We ran DFT-PBEsol on In5Ga2PAs6 (R3m) (-1.5% biaxial strain in the (0001) plane) and found that its strain perpendicular to the (0001) plane is 0.904 %.